{"formula": "Mg4Zr5", "sg": "I4/mmm", "case": "(100) surface, 14.1 Å film", "xc": "PET-OMat-S (machine-learned potential)", "surface energy per unit area [J/m^2]": 1.32}